Relaxed structures from a DFT study of these cases:
- diethylzinc adsorbed on a full inhibitor layer of (dimethylamino)trimethylsilane (bound by SiMe3(NMe2) + H* → SiC3H9* + C2H7N; 2.5 per nm²) on amorphous HfO2 with 6.7 OH per nm²
- the reaction O-H* + ZnEt2 → O-ZnEt* + C2H6 (ZnEt2 = diethylzinc) at a full inhibitor layer of (dimethylamino)trimethylsilane (bound by SiMe3(NMe2) + H* → SiC3H9* + C2H7N; 2.5 per nm²) on amorphous HfO2 with 6.7 OH per nm²
- the reaction O-[C3H9Si]* + ZnEt2 → O-ZnEt* + [C3H9Si]Et (ZnEt2 = diethylzinc) at a full inhibitor layer of (dimethylamino)trimethylsilane (bound by SiMe3(NMe2) + H* → SiC3H9* + C2H7N; 2.5 per nm²) on amorphous HfO2 with 6.7 OH per nm²
- diethylzinc adsorbed on a full inhibitor layer of (dimethylamino)trimethylsilane (bound by SiMe3(NMe2) + H* → SiC3H9* + C2H7N; 2.5 per nm²), less one molecule per cell, on amorphous HfO2 with 6.7 OH per nm²
- the reaction O-H* + ZnEt2 → O-ZnEt* + C2H6 (ZnEt2 = diethylzinc) at a full inhibitor layer of (dimethylamino)trimethylsilane (bound by SiMe3(NMe2) + H* → SiC3H9* + C2H7N; 2.5 per nm²), less one molecule per cell, on amorphous HfO2 with 6.7 OH per nm²
- the reaction O-[C3H9Si]* + ZnEt2 → O-ZnEt* + [C3H9Si]Et (ZnEt2 = diethylzinc) at a full inhibitor layer of (dimethylamino)trimethylsilane (bound by SiMe3(NMe2) + H* → SiC3H9* + C2H7N; 2.5 per nm²), less one molecule per cell, on amorphous HfO2 with 6.7 OH per nm²

They can include metastable forms and reference structures, such as a clean host or a free molecule. Learned potentials proposed many of the starting structures, and made any amorphous part.

A slab (C13H48Hf28O63Si3Zn), relaxed in r2SCAN+rVV10 with the first 49 atoms held:
156
Lattice="11.0452 0 0 -0.3012 10.8186 0 0 0 30" pbc="T T F"
H 3.936 6.808 6
O 4.147 7.473 6.655
H 0.503 1.544 7.021
H 2.618 3.776 7.005
O 1.034 0.885 7.479
O 1.971 3.436 7.627
H 6.892 8.544 7.691
O 1.544 9.102 7.87
O 9.528 8.735 8.066
Hf 3.057 7.979 8.209
H 4.377 10.627 8.22
O 2.018 6.307 8.3
O 4.565 9.685 8.312
O 6.901 8.257 8.61
Hf -0.088 9.996 8.559
O 10.165 4.413 8.75
Hf 2.333 1.742 8.914
O 4.261 1.958 8.916
Hf 1.026 4.792 8.981
H 6.879 6.044 8.958
O 9.872 0.572 9.287
O 6.962 5.309 9.578
O 7.571 2.533 9.751
Hf 8.725 8.243 9.782
O 1.72 0.124 9.932
Hf 5.617 9.168 10.042
O 1.548 3.061 10.13
Hf 8.717 4.309 10.109
O 3.958 7.954 10.117
Hf 5.618 2.347 10.356
O 9.403 6.454 10.389
O 10.53 9.066 10.431
O 5.564 0.263 10.567
Hf 8.797 1.012 10.78
O 7.66 9.826 10.836
O 0.983 5.385 10.872
O 5.046 4.194 10.951
O 6.887 7.56 10.973
O 9.74 2.813 11.216
Hf 6.206 5.764 11.69
O 1.466 8.172 11.661
Hf 0.733 10.249 11.7
Hf -0.152 6.857 11.828
Hf 0.517 3.438 11.92
O 7.726 4.499 11.956
O 4.279 2.079 12.061
O 6.846 1.814 12.203
Hf 3.387 7.977 12.179
O 5.192 9.052 12.168
O 9.961 0.186 12.265
O 0.996 1.493 12.35
O 4.174 6.124 12.346
Hf 5.184 0.308 12.646
O 10.282 5.045 12.593
O 2.783 10.193 12.571
Hf 4.038 3.955 12.81
O 9.401 8.104 12.805
Hf 7.377 8.685 12.756
O 2.067 4.021 13.151
O 6.741 6.886 13.475
O 6.719 10.461 13.486
Hf 7.478 3.152 13.582
O 5.803 4.319 13.601
O 0.436 9.911 13.731
O 0.385 6.876 13.918
Hf 10.776 1.069 13.993
O -0.066 3.16 14.196
O 2.992 8.099 14.245
O 8.847 1.749 14.324
Hf 10.232 5.157 14.577
O 4.204 10.816 14.556
O 3.85 2.786 14.813
O 8.287 4.701 14.841
Hf 10.138 8.611 14.755
Hf 2.25 10.074 14.75
O 6.462 1.874 14.905
O 7.917 8.755 14.881
H 5.734 4.903 14.957
O 1.546 1.237 15.072
Hf 1.863 3.343 15.099
Hf 7.885 0.156 15.163
O 3.207 5.231 15.158
Hf 7.456 6.666 15.392
Hf 1.892 6.819 15.38
O 9.603 10.531 15.389
O 9.491 6.841 15.619
O 0.749 5.031 15.818
Hf 4.828 1.459 15.913
O 5.835 5.345 15.877
O 0.981 8.641 15.867
O 3.37 0 16.679
O 6.66 0.266 16.852
Hf 4.169 4.874 16.934
O 6.874 7.413 17.131
H 10.501 2.735 17.213
O 2.546 3.449 17.154
O 2.902 6.611 17.23
H 2.707 0.122 17.364
H 0.317 1.198 17.375
O 5.113 2.967 17.399
H 6.31 6.896 17.718
H 5.995 3.081 17.768
C 0.077 2.133 17.887
H 2.873 7.13 18.036
H 8.309 8.893 18.033
H 9.178 10.446 18.042
Si 6.745 10.759 18.44
Si 1.587 3.071 18.46
C 8.376 9.87 18.515
H 0.5 5.271 18.63
H 5.15 8.897 18.61
H 1.977 9.325 18.624
O 4.905 5.504 18.683
H -0.104 7.981 18.658
H 10.505 1.893 18.758
H 7.861 2.274 18.828
H 4.418 10.421 19.127
H 2.836 1.048 19.201
C 5.326 9.811 19.181
H 0.67 10.309 19.235
C 1.07 4.636 19.311
C 7.22 1.564 19.363
H 6.249 2.03 19.541
C 1.299 9.444 19.481
C 2.615 2.033 19.619
H 1.945 5.2 19.64
C 0.421 8.195 19.596
H 8.666 9.712 19.559
H 3.569 2.522 19.82
H 1.008 7.311 19.849
H 6.995 7.595 19.796
H 7.692 5.997 20.004
H 0.456 4.432 20.193
Si 5.232 5.871 20.244
H 3.706 7.839 20.212
H 5.504 9.554 20.227
H 7.678 1.395 20.342
C 6.914 6.672 20.371
H 10.707 8.301 20.374
H 2.101 1.881 20.572
C 3.9 7.015 20.905
H 5.97 3.618 21.034
Zn 2.383 9.888 21.03
H 2.961 6.483 21.076
C 5.227 4.358 21.338
H 4.251 3.871 21.359
H 7.143 6.903 21.416
H 4.937 1.137 21.658
H 4.205 7.453 21.858
H 5.463 4.651 22.365
C 4.348 0.953 22.56
H 3.571 1.721 22.588
H 4.264 9.626 22.639
C 3.453 10.36 22.576
H 5.005 1.135 23.417
H 2.859 10.215 23.485

A slab (C13H48Hf28O63Si3Zn), relaxed in r2SCAN+rVV10 with the first 49 atoms held:
156
Lattice="11.0452 0 0 -0.3012 10.8186 0 0 0 30" pbc="T T F"
H 3.936 6.808 6
O 4.147 7.473 6.655
H 0.503 1.544 7.021
H 2.618 3.776 7.005
O 1.034 0.885 7.479
O 1.971 3.436 7.627
H 6.892 8.544 7.691
O 1.544 9.102 7.87
O 9.528 8.735 8.066
Hf 3.057 7.979 8.209
H 4.377 10.627 8.22
O 2.018 6.307 8.3
O 4.565 9.685 8.312
O 6.901 8.257 8.61
Hf -0.088 9.996 8.559
O 10.165 4.413 8.75
Hf 2.333 1.742 8.914
O 4.261 1.958 8.916
Hf 1.026 4.792 8.981
H 6.879 6.044 8.958
O 9.872 0.572 9.287
O 6.962 5.309 9.578
O 7.571 2.533 9.751
Hf 8.725 8.243 9.782
O 1.72 0.124 9.932
Hf 5.617 9.168 10.042
O 1.548 3.061 10.13
Hf 8.717 4.309 10.109
O 3.958 7.954 10.117
Hf 5.618 2.347 10.356
O 9.403 6.454 10.389
O 10.53 9.066 10.431
O 5.564 0.263 10.567
Hf 8.797 1.012 10.78
O 7.66 9.826 10.836
O 0.983 5.385 10.872
O 5.046 4.194 10.951
O 6.887 7.56 10.973
O 9.74 2.813 11.216
Hf 6.206 5.764 11.69
O 1.466 8.172 11.661
Hf 0.733 10.249 11.7
Hf -0.152 6.857 11.828
Hf 0.517 3.438 11.92
O 7.726 4.499 11.956
O 4.279 2.079 12.061
O 6.846 1.814 12.203
Hf 3.387 7.977 12.179
O 5.192 9.052 12.168
O 9.964 0.184 12.263
O 4.173 6.122 12.347
O 0.997 1.493 12.351
Hf 5.181 0.306 12.644
O 10.283 5.043 12.591
O 2.785 10.193 12.569
Hf 4.038 3.958 12.809
O 9.401 8.103 12.804
Hf 7.376 8.685 12.757
O 2.069 4.008 13.154
O 6.739 6.885 13.474
O 6.717 10.46 13.488
Hf 7.481 3.148 13.582
O 5.803 4.314 13.6
O 0.439 9.912 13.731
O 0.387 6.875 13.914
Hf 10.779 1.069 13.993
O -0.065 3.161 14.202
O 2.997 8.101 14.243
O 8.849 1.746 14.317
O 4.501 0.008 14.554
Hf 10.234 5.157 14.575
O 8.29 4.7 14.837
Hf 10.139 8.61 14.754
Hf 2.251 10.075 14.751
O 6.471 1.875 14.916
O 3.856 2.794 14.854
O 7.918 8.753 14.88
H 5.739 4.893 14.953
O 1.547 1.236 15.08
Hf 1.863 3.344 15.109
O 3.207 5.225 15.146
Hf 7.888 0.156 15.163
Hf 7.457 6.659 15.389
Hf 1.897 6.819 15.374
O 9.605 10.53 15.39
O 9.492 6.84 15.616
O 0.75 5.039 15.817
Hf 4.84 1.449 15.927
O 5.84 5.333 15.874
O 0.983 8.638 15.86
O 3.082 10.798 16.681
O 6.656 0.249 16.849
Hf 4.17 4.858 16.924
O 6.877 7.4 17.129
O 2.516 3.472 17.174
O 2.924 6.608 17.211
H 0.178 1.404 17.321
H 10.387 2.967 17.27
H 2.739 0.079 17.389
O 5.091 2.947 17.426
H 6.309 6.876 17.706
C -0.033 2.315 17.889
H 5.941 3.046 17.868
H 2.913 7.112 18.027
H 8.356 8.903 17.99
H 9.154 10.491 18.083
Si 6.705 10.689 18.434
Si 1.523 3.171 18.473
H 5.154 8.786 18.48
C 8.37 9.861 18.514
H 0.566 5.435 18.632
O 4.894 5.505 18.674
H 0.206 8.517 18.701
H 1.921 8.89 18.655
H 0.734 10.18 18.667
H 10.415 2.03 18.762
H 7.752 2.205 18.937
C 0.966 9.198 19.094
C 5.299 9.674 19.1
H 4.376 10.263 19.072
H 2.528 1.028 19.249
C 1.096 4.772 19.32
C 7.106 1.463 19.42
H 6.118 1.901 19.577
C 2.442 2.042 19.648
H 8.647 9.67 19.556
H 1.994 5.291 19.663
H 7.057 7.494 19.712
H 3.454 2.406 19.838
H 7.694 5.899 20.069
H 5.475 9.368 20.133
H 0.459 4.599 20.192
Si 5.226 5.866 20.236
H 3.639 7.807 20.198
H 7.526 1.269 20.411
C 6.929 6.625 20.358
H 1.919 1.974 20.607
C 0.999 9.239 20.624
C 3.924 7.037 20.918
H 5.924 3.594 21.011
H 0.998 8.216 21.019
H 0.077 9.698 20.999
H 3.019 6.503 21.215
H 4.202 3.867 21.307
C 5.186 4.34 21.313
H 4.932 0.64 21.449
H 7.139 6.932 21.387
Zn 2.531 10.124 21.413
H 4.302 7.551 21.808
C 4.344 0.178 22.251
H 5.404 4.613 22.349
H 4.697 10.234 22.691
H 3.354 2.022 22.883
C 3.985 1.234 23.302
H 4.873 1.726 23.71
H 3.439 0.803 24.144

A slab (C13H48Hf28O63Si3Zn), relaxed in r2SCAN+rVV10 with the first 49 atoms held:
156
Lattice="11.0452 0 0 -0.3012 10.8186 0 0 0 30" pbc="T T F"
H 3.936 6.808 6
O 4.147 7.473 6.655
H 0.503 1.544 7.021
H 2.618 3.776 7.005
O 1.034 0.885 7.479
O 1.971 3.436 7.627
H 6.892 8.544 7.691
O 1.544 9.102 7.87
O 9.528 8.735 8.066
Hf 3.057 7.979 8.209
H 4.377 10.627 8.22
O 2.018 6.307 8.3
O 4.565 9.685 8.312
O 6.901 8.257 8.61
Hf -0.088 9.996 8.559
O 10.165 4.413 8.75
Hf 2.333 1.742 8.914
O 4.261 1.958 8.916
Hf 1.026 4.792 8.981
H 6.879 6.044 8.958
O 9.872 0.572 9.287
O 6.962 5.309 9.578
O 7.571 2.533 9.751
Hf 8.725 8.243 9.782
O 1.72 0.124 9.932
Hf 5.617 9.168 10.042
O 1.548 3.061 10.13
Hf 8.717 4.309 10.109
O 3.958 7.954 10.117
Hf 5.618 2.347 10.356
O 9.403 6.454 10.389
O 10.53 9.066 10.431
O 5.564 0.263 10.567
Hf 8.797 1.012 10.78
O 7.66 9.826 10.836
O 0.983 5.385 10.872
O 5.046 4.194 10.951
O 6.887 7.56 10.973
O 9.74 2.813 11.216
Hf 6.206 5.764 11.69
O 1.466 8.172 11.661
Hf 0.733 10.249 11.7
Hf -0.152 6.857 11.828
Hf 0.517 3.438 11.92
O 7.726 4.499 11.956
O 4.279 2.079 12.061
O 6.846 1.814 12.203
Hf 3.387 7.977 12.179
O 5.192 9.052 12.168
O 9.962 0.185 12.265
O 4.176 6.123 12.349
O 0.995 1.494 12.35
Hf 5.184 0.307 12.644
O 10.282 5.043 12.593
O 2.783 10.193 12.568
Hf 4.038 3.954 12.81
O 9.4 8.104 12.806
Hf 7.376 8.681 12.759
O 2.067 4.017 13.153
O 6.742 6.883 13.475
O 6.72 10.459 13.488
Hf 7.478 3.153 13.583
O 5.803 4.317 13.603
O 0.435 9.911 13.73
O 0.388 6.875 13.915
Hf 10.779 1.069 13.994
O -0.064 3.16 14.202
O 2.995 8.099 14.242
O 8.849 1.751 14.324
O 4.501 0.007 14.549
Hf 10.236 5.157 14.578
Hf 2.251 10.077 14.749
O 3.851 2.786 14.822
O 8.289 4.702 14.842
Hf 10.138 8.611 14.754
O 6.465 1.873 14.907
O 7.915 8.75 14.886
H 5.73 4.909 14.96
O 1.552 1.232 15.07
Hf 1.865 3.345 15.104
Hf 7.884 0.161 15.163
O 3.202 5.223 15.157
Hf 7.462 6.662 15.397
Hf 1.896 6.821 15.377
O 9.602 10.53 15.393
O 9.497 6.841 15.616
O 0.75 5.036 15.821
Hf 4.83 1.456 15.917
O 5.832 5.352 15.878
O 0.98 8.641 15.861
O 3.093 10.786 16.674
O 6.651 0.268 16.85
Hf 4.166 4.871 16.936
H 10.544 2.751 17.131
O 2.54 3.451 17.163
O 2.934 6.631 17.211
O 6.918 7.383 17.161
H 0.292 1.183 17.345
O 5.114 2.965 17.398
H 2.489 10.816 17.421
H 6.347 6.872 17.745
C 0.068 2.133 17.837
H 5.985 3.073 17.794
H 2.952 7.162 18.011
H 8.296 8.921 18.019
H 9.15 10.482 18.123
H 0.786 9.836 18.211
Si 6.693 10.749 18.444
Si 1.587 3.029 18.462
H 0.824 7.387 18.495
H 5.149 8.85 18.537
C 8.336 9.88 18.54
H 10.444 1.937 18.682
H 0.399 5.162 18.741
O 4.864 5.498 18.698
H 7.782 2.263 18.907
H 10.306 7.978 19.004
C 5.301 9.743 19.147
H 4.373 10.32 19.149
H 2.725 0.924 19.222
C 0.326 8.011 19.242
C 0.866 9.444 19.233
C 7.127 1.536 19.402
C 1.047 4.552 19.374
H 1.935 9.443 19.485
C 2.616 1.947 19.587
H 6.148 1.993 19.562
H 8.569 9.678 19.592
H 3.62 2.368 19.682
H 1.897 5.17 19.67
H 6.981 7.505 19.837
H 7.591 5.885 20.14
H 0.461 7.529 20.214
H 3.63 7.903 20.189
H 5.508 9.437 20.175
H 0.493 4.286 20.28
Si 5.122 5.881 20.27
H 7.558 1.345 20.389
C 6.834 6.613 20.448
Zn -0.065 10.664 20.405
H 2.183 1.892 20.591
C 3.805 7.073 20.877
H 9.893 1.85 21
H 2.853 6.563 21.041
H 5.751 3.602 21.077
H 4.028 3.915 21.34
C 5.023 4.365 21.361
H 7.034 6.877 21.49
C 10.324 1.036 21.596
H 4.103 7.512 21.834
H 9.463 0.481 21.989
H 0.926 2.228 22.41
H 5.231 4.645 22.398
C 0.087 1.62 22.76
H 0.506 0.838 23.397
H 10.52 2.264 23.4

A slab (C9H38Hf28O63Si3), relaxed in r2SCAN+rVV10 with the first 49 atoms held:
141
Lattice="11.0452 0 0 -0.3012 10.8186 0 0 0 30" pbc="T T F"
H 3.936 6.808 6
O 4.147 7.473 6.655
H 0.503 1.544 7.021
H 2.618 3.776 7.005
O 1.034 0.885 7.479
O 1.971 3.436 7.627
H 6.892 8.544 7.691
O 1.544 9.102 7.87
O 9.528 8.735 8.066
Hf 3.057 7.979 8.209
H 4.377 10.627 8.22
O 2.018 6.307 8.3
O 4.565 9.685 8.312
O 6.901 8.257 8.61
Hf -0.088 9.996 8.559
O 10.165 4.413 8.75
Hf 2.333 1.742 8.914
O 4.261 1.958 8.916
Hf 1.026 4.792 8.981
H 6.879 6.044 8.958
O 9.872 0.572 9.287
O 6.962 5.309 9.578
O 7.571 2.533 9.751
Hf 8.725 8.243 9.782
O 1.72 0.124 9.932
Hf 5.617 9.168 10.042
O 1.548 3.061 10.13
Hf 8.717 4.309 10.109
O 3.958 7.954 10.117
Hf 5.618 2.347 10.356
O 9.403 6.454 10.389
O 10.53 9.066 10.431
O 5.564 0.263 10.567
Hf 8.797 1.012 10.78
O 7.66 9.826 10.836
O 0.983 5.385 10.872
O 5.046 4.194 10.951
O 6.887 7.56 10.973
O 9.74 2.813 11.216
Hf 6.206 5.764 11.69
O 1.466 8.172 11.661
Hf 0.733 10.249 11.7
Hf -0.152 6.857 11.828
Hf 0.517 3.438 11.92
O 7.726 4.499 11.956
O 4.279 2.079 12.061
O 6.846 1.814 12.203
Hf 3.387 7.977 12.179
O 5.192 9.052 12.168
O 9.964 0.184 12.263
O 0.996 1.493 12.348
O 4.172 6.122 12.346
Hf 5.181 0.307 12.646
O 10.283 5.043 12.593
O 2.784 10.196 12.571
Hf 4.038 3.955 12.811
O 9.401 8.105 12.805
Hf 7.375 8.683 12.758
O 2.067 4.015 13.151
O 6.74 6.884 13.475
O 6.717 10.459 13.487
Hf 7.48 3.151 13.581
O 5.803 4.319 13.599
O 0.44 9.911 13.73
O 0.388 6.877 13.914
Hf 10.778 1.069 13.99
O -0.065 3.159 14.198
O 2.995 8.101 14.244
O 8.849 1.749 14.318
O 4.505 0.001 14.559
Hf 10.235 5.157 14.577
O 3.852 2.786 14.824
O 8.289 4.701 14.842
Hf 10.138 8.612 14.753
Hf 2.25 10.079 14.756
O 6.467 1.875 14.907
O 7.917 8.753 14.884
H 5.73 4.906 14.952
O 1.546 1.233 15.075
Hf 1.862 3.343 15.103
Hf 7.888 0.158 15.162
O 3.204 5.223 15.153
Hf 7.46 6.66 15.397
Hf 1.895 6.821 15.375
O 9.605 10.531 15.386
O 9.496 6.839 15.614
O 0.752 5.035 15.816
Hf 4.836 1.459 15.919
O 5.829 5.347 15.873
O 0.983 8.642 15.866
O 3.38 0.001 16.687
O 6.669 0.265 16.851
Hf 4.164 4.869 16.93
H 10.404 3.01 17.25
O 2.537 3.441 17.163
O 2.908 6.612 17.216
O 6.916 7.372 17.159
H 0.129 1.41 17.266
H 2.737 0.161 17.383
O 5.113 2.966 17.41
H 6.336 6.867 17.74
C -0.042 2.319 17.85
H 5.993 3.077 17.785
H 2.944 7.139 18.017
H 8.355 8.908 17.99
H 9.21 10.471 18.036
Si 6.767 10.745 18.436
Si 1.549 3.088 18.458
C 8.413 9.877 18.491
H 5.238 8.845 18.583
H 10.399 2.039 18.72
H 0.652 5.362 18.724
O 4.884 5.54 18.668
H 7.853 2.27 18.821
C 5.384 9.753 19.173
H 4.45 10.322 19.16
H 2.24 0.824 19.279
C 7.231 1.549 19.364
C 1.182 4.663 19.375
H 3.515 2.022 19.54
H 8.696 9.697 19.533
C 2.435 1.862 19.563
H 6.257 2.001 19.56
H 2.101 5.147 19.71
H 7.033 7.457 19.911
H 7.607 5.809 20.129
H 3.697 7.919 20.22
H 5.592 9.469 20.206
H 7.709 1.383 20.334
H 0.565 4.473 20.257
Si 5.138 5.861 20.254
C 6.866 6.536 20.473
H 2.105 1.964 20.601
C 3.865 7.08 20.899
H 5.728 3.56 21.007
H 3.988 3.843 21.144
H 2.903 6.599 21.088
C 4.971 4.302 21.271
H 7.069 6.742 21.528
H 4.2 7.507 21.849
H 5.092 4.529 22.334

A slab (C9H38Hf28O63Si3), relaxed in r2SCAN+rVV10 with the first 49 atoms held:
141
Lattice="11.0452 0 0 -0.3012 10.8186 0 0 0 30" pbc="T T F"
H 3.936 6.808 6
O 4.147 7.473 6.655
H 0.503 1.544 7.021
H 2.618 3.776 7.005
O 1.034 0.885 7.479
O 1.971 3.436 7.627
H 6.892 8.544 7.691
O 1.544 9.102 7.87
O 9.528 8.735 8.066
Hf 3.057 7.979 8.209
H 4.377 10.627 8.22
O 2.018 6.307 8.3
O 4.565 9.685 8.312
O 6.901 8.257 8.61
Hf -0.088 9.996 8.559
O 10.165 4.413 8.75
Hf 2.333 1.742 8.914
O 4.261 1.958 8.916
Hf 1.026 4.792 8.981
H 6.879 6.044 8.958
O 9.872 0.572 9.287
O 6.962 5.309 9.578
O 7.571 2.533 9.751
Hf 8.725 8.243 9.782
O 1.72 0.124 9.932
Hf 5.617 9.168 10.042
O 1.548 3.061 10.13
Hf 8.717 4.309 10.109
O 3.958 7.954 10.117
Hf 5.618 2.347 10.356
O 9.403 6.454 10.389
O 10.53 9.066 10.431
O 5.564 0.263 10.567
Hf 8.797 1.012 10.78
O 7.66 9.826 10.836
O 0.983 5.385 10.872
O 5.046 4.194 10.951
O 6.887 7.56 10.973
O 9.74 2.813 11.216
Hf 6.206 5.764 11.69
O 1.466 8.172 11.661
Hf 0.733 10.249 11.7
Hf -0.152 6.857 11.828
Hf 0.517 3.438 11.92
O 7.726 4.499 11.956
O 4.279 2.079 12.061
O 6.846 1.814 12.203
Hf 3.387 7.977 12.179
O 5.192 9.052 12.168
O 9.961 0.182 12.265
O 0.993 1.492 12.349
O 4.172 6.122 12.346
Hf 5.175 0.304 12.643
O 10.288 5.045 12.597
O 2.785 10.195 12.567
Hf 4.037 3.957 12.811
O 9.404 8.102 12.798
Hf 7.379 8.695 12.752
O 2.068 4.003 13.154
O 6.738 6.892 13.468
O 6.707 10.463 13.493
Hf 7.49 3.145 13.582
O 5.809 4.311 13.587
O 0.44 9.914 13.733
O 0.383 6.883 13.922
Hf 10.778 1.069 13.994
O -0.067 3.161 14.206
O 2.995 8.108 14.244
O 8.85 1.739 14.311
O 4.497 0.022 14.555
Hf 10.236 5.16 14.582
O 8.294 4.695 14.828
Hf 10.137 8.611 14.752
Hf 2.249 10.082 14.759
O 6.483 1.886 14.939
O 3.863 2.802 14.853
H 5.764 4.862 14.928
O 7.934 8.764 14.86
O 1.545 1.241 15.081
Hf 1.862 3.344 15.11
O 3.215 5.235 15.132
Hf 7.89 0.149 15.169
Hf 7.442 6.663 15.373
Hf 1.899 6.828 15.381
O 9.611 10.533 15.398
O 9.48 6.842 15.625
O 0.761 5.043 15.816
Hf 4.845 1.455 15.932
O 5.86 5.299 15.854
O 0.988 8.645 15.87
O 3.376 0.001 16.683
O 6.653 0.216 16.848
Hf 4.18 4.862 16.895
O 6.751 7.487 17.026
O 2.54 3.454 17.168
O 2.922 6.593 17.215
H -0.005 1.626 17.267
H 2.74 0.151 17.389
O 5.106 2.958 17.45
H 10.374 3.274 17.403
H 6.115 7.012 17.579
H 6.008 3.047 17.779
C 10.955 2.504 17.917
H 8.327 8.772 17.94
H 3.033 7.131 18.002
H 7.638 4.141 18.093
H 9.128 10.356 18.096
Si 6.687 10.583 18.425
Si 1.582 3.115 18.489
O 5.009 5.672 18.545
C 8.334 9.712 18.49
H 8.238 5.708 18.587
H 5.078 8.7 18.599
H 10.38 2.196 18.797
H 0.907 5.443 18.92
H 4.321 10.258 18.945
H 7.952 1.981 18.987
C 7.727 4.812 18.952
C 5.221 9.658 19.1
H 1.999 0.765 19.245
H 3.478 1.74 19.333
C 7.21 1.318 19.44
C 2.397 1.755 19.491
C 1.402 4.664 19.505
H 8.59 9.496 19.532
H 6.285 1.879 19.579
H 8.385 4.33 19.68
Si 6.099 5.349 19.729
H 2.373 5.047 19.83
H 6.952 7.642 20.12
H 5.327 9.482 20.172
H 7.578 1.059 20.437
H 4.867 3.267 20.353
H 0.804 4.474 20.4
H 2.225 1.901 20.561
C 6.493 6.868 20.736
C 5.353 4.084 20.888
H 5.601 7.287 21.208
H 4.589 4.568 21.503
H 7.199 6.61 21.531
H 6.094 3.65 21.564

A slab (C13H48Hf28O63Si3Zn), relaxed in r2SCAN+rVV10 with the first 49 atoms held:
156
Lattice="11.0452 0 0 -0.3012 10.8186 0 0 0 30" pbc="T T F"
H 3.936 6.808 6
O 4.147 7.473 6.655
H 0.503 1.544 7.021
H 2.618 3.776 7.005
O 1.034 0.885 7.479
O 1.971 3.436 7.627
H 6.892 8.544 7.691
O 1.544 9.102 7.87
O 9.528 8.735 8.066
Hf 3.057 7.979 8.209
H 4.377 10.627 8.22
O 2.018 6.307 8.3
O 4.565 9.685 8.312
O 6.901 8.257 8.61
Hf -0.088 9.996 8.559
O 10.165 4.413 8.75
Hf 2.333 1.742 8.914
O 4.261 1.958 8.916
Hf 1.026 4.792 8.981
H 6.879 6.044 8.958
O 9.872 0.572 9.287
O 6.962 5.309 9.578
O 7.571 2.533 9.751
Hf 8.725 8.243 9.782
O 1.72 0.124 9.932
Hf 5.617 9.168 10.042
O 1.548 3.061 10.13
Hf 8.717 4.309 10.109
O 3.958 7.954 10.117
Hf 5.618 2.347 10.356
O 9.403 6.454 10.389
O 10.53 9.066 10.431
O 5.564 0.263 10.567
Hf 8.797 1.012 10.78
O 7.66 9.826 10.836
O 0.983 5.385 10.872
O 5.046 4.194 10.951
O 6.887 7.56 10.973
O 9.74 2.813 11.216
Hf 6.206 5.764 11.69
O 1.466 8.172 11.661
Hf 0.733 10.249 11.7
Hf -0.152 6.857 11.828
Hf 0.517 3.438 11.92
O 7.726 4.499 11.956
O 4.279 2.079 12.061
O 6.846 1.814 12.203
Hf 3.387 7.977 12.179
O 5.192 9.052 12.168
O 9.968 0.172 12.266
O 4.167 6.125 12.348
O 0.996 1.486 12.361
Hf 5.168 0.309 12.648
O 10.285 5.043 12.596
O 2.784 10.212 12.573
Hf 7.369 8.698 12.75
Hf 4.036 3.955 12.831
O 9.398 8.103 12.796
O 2.054 4.014 13.15
O 6.737 6.892 13.468
O 6.705 10.463 13.501
Hf 7.48 3.148 13.588
O 5.806 4.307 13.608
O 0.453 9.88 13.753
O 0.367 6.899 13.912
Hf 10.77 1.055 14
O -0.071 3.145 14.202
O 3.027 8.127 14.216
O 8.844 1.728 14.322
O 4.51 0 14.575
Hf 10.231 5.155 14.575
Hf 10.119 8.588 14.738
O 3.821 2.71 14.777
O 8.288 4.692 14.841
O 7.942 8.755 14.847
Hf 2.273 10.088 14.755
O 6.482 1.891 14.948
H 5.706 4.91 14.992
O 1.531 1.213 15.097
Hf 1.873 3.309 15.098
O 3.296 5.167 15.053
Hf 7.882 0.143 15.179
Hf 2.006 6.716 15.256
Hf 7.435 6.665 15.375
O 9.609 10.512 15.4
O 9.482 6.835 15.634
O 0.786 5.031 15.755
Hf 4.842 1.475 15.937
O 5.816 5.382 15.885
O 1.07 8.591 15.943
O 3.35 0.024 16.716
O 6.612 0.208 16.839
Hf 4.114 5.032 16.978
O 6.793 7.548 17.019
O 2.853 6.699 17.113
H 10.391 2.914 17.194
O 2.5 3.594 17.166
H 2.674 0.274 17.355
H 0.285 1.425 17.371
O 5.029 3.039 17.389
H 6.154 7.106 17.592
H 5.921 3.144 17.741
C -0.003 2.352 17.874
H 7.631 4.052 17.904
Zn 1.727 8.093 17.863
H 8.388 8.875 17.975
H 9.05 10.521 18.105
H 0.219 5.545 18.302
H 8.347 5.609 18.273
Si 1.444 3.395 18.446
Si 6.602 10.561 18.422
H 5.01 8.616 18.538
C 8.313 9.82 18.513
O 5.088 5.681 18.603
H 10.433 2.083 18.743
C 7.828 4.754 18.72
H 4.254 10.167 18.892
C 5.156 9.568 19.047
H 1.072 0.016 19.06
H 7.715 1.994 19.116
C 0.799 5.027 19.069
H -0.209 8.504 19.311
H 8.532 4.273 19.404
H 1.611 5.681 19.394
C 6.957 1.289 19.465
H 3.017 1.746 19.459
H 5.992 1.797 19.475
C 0.857 8.696 19.482
H 8.591 9.649 19.557
Si 6.324 5.407 19.655
C 2.421 2.591 19.813
H 7.264 7.694 19.754
H 0.15 4.862 19.935
C 1.072 10.156 19.864
H 5.247 9.381 20.119
H 2.121 10.361 20.091
H 3.113 3.326 20.231
H 1.16 8.042 20.301
H 7.198 1.039 20.503
C 6.909 6.968 20.486
H 1.781 2.237 20.624
H 5.286 3.338 20.618
H 0.492 10.446 20.747
H 3.501 6.924 20.764
C 5.747 4.247 21
H 6.127 7.434 21.086
H 7.745 6.729 21.151
H 6.577 3.951 21.647
H 5.007 4.758 21.623
H 1.266 6.323 21.849
C 3.289 7.116 21.82
H 2.987 8.162 21.907
H 2.502 5.132 22.236
C 2.218 6.18 22.362
H 4.225 6.999 22.369
H 2.046 6.348 23.427
